Zr2FeAl3 (R-3m), neutral Al-on-Zr antisite, 24-atom cell by DFT (r2SCAN) → avg. 1NN radial relaxation around the defect (+ outward, − inward) -0.008 Å, max. displacement of host atoms 0.120 Å
Ba2LaNbO6 (R-3), neutral V_Ba center, supercell of 30 atoms by DFT (r2SCAN) → avg. 1NN radial relaxation around the defect (+ outward, − inward) 0.248 Å, max. displacement of host atoms 0.985 Å
Ag5Cu (P4/mmm), neutral V_Cu center, supercell of 24 atoms by DFT (r2SCAN) → avg. 1NN radial relaxation around the defect (+ outward, − inward) -0.037 Å, max. displacement of host atoms 0.059 Å
Ir2RhPt (P4/mmm), neutral Pt_Ir center, supercell of 32 atoms by DFT (r2SCAN) → avg. 1NN radial relaxation around the defect (+ outward, − inward) 0.021 Å, max. displacement of host atoms 0.025 Å
Ga3Al5P5As3 (Cm), neutral V_Ga center (site 3 of 3), supercell of 32 atoms by DFT (r2SCAN) → avg. 1NN radial relaxation around the defect (+ outward, − inward) -0.110 Å, max. displacement of host atoms 0.230 Å
Rb2MnF5 (P4/mmm), neutral Mn vacancy, 32-atom cell by DFT (r2SCAN) → avg. 1NN radial relaxation around the defect (+ outward, − inward) 0.428 Å, max. displacement of host atoms 0.505 Å
Mo3ReS6Se2 (Pmm2), neutral V_S center (next to 2 Mo and 1 Re), supercell of 24 atoms by r²SCAN+D3(BJ) → avg. 1NN radial relaxation around the defect (+ outward, − inward) 0.057 Å, max. displacement of host atoms 0.130 Å
MoCr4Ir (F-43m), neutral V_Mo center, supercell of 24 atoms by DFT (r2SCAN) → avg. 1NN radial relaxation around the defect (+ outward, − inward) -0.021 Å, max. displacement of host atoms 0.030 Å
Rb4K2Fe2O5 (Cm), neutral V_O center (site 2 of 3), supercell of 26 atoms by DFT (r2SCAN) → avg. 1NN radial relaxation around the defect (+ outward, − inward) 0.466 Å, max. displacement of host atoms 0.468 Å
inverse spinel Co2TiO4 (Imma), neutral Ti_Co center (4-fold site), supercell of 28 atoms by DFT (r2SCAN) (remark: not the ground state) → avg. 1NN radial relaxation around the defect (+ outward, − inward) -0.114 Å, max. displacement of host atoms 0.127 Å
La2Rh4AlGe3 (P-4m2), neutral V_Ge center (4-fold site), supercell of 30 atoms by DFT (r2SCAN) → avg. 1NN radial relaxation around the defect (+ outward, − inward) -0.652 Å, max. displacement of host atoms 0.654 Å
CaZnIn (P31m), neutral V_In center (next to 6 Ca and 3 Zn), supercell of 27 atoms by DFT (r2SCAN) → avg. 1NN radial relaxation around the defect (+ outward, − inward) -0.029 Å, max. displacement of host atoms 0.269 Å
InGa6P3As4 (R3m), neutral P_Ga center (site 4 of 6), supercell of 42 atoms by DFT (r2SCAN) → avg. 1NN radial relaxation around the defect (+ outward, − inward) 0.066 Å, max. displacement of host atoms 0.111 Å
Ba2MgSeO6 (Fm-3m), neutral V_Mg center, supercell of 40 atoms by DFT (r2SCAN) → avg. 1NN radial relaxation around the defect (+ outward, − inward) 0.099 Å, max. displacement of host atoms 0.099 Å
Ti3AuC (Pm-3m), neutral V_Ti center, supercell of 40 atoms by DFT (r2SCAN) → avg. 1NN radial relaxation around the defect (+ outward, − inward) 0.007 Å, max. displacement of host atoms 0.155 Å
YSc3In2N6 (P-3m1), neutral N vacancy (next to 3 In and 3 Y), 36-atom cell by DFT (r2SCAN) → avg. 1NN radial relaxation around the defect (+ outward, − inward) 0.039 Å, max. displacement of host atoms 0.069 Å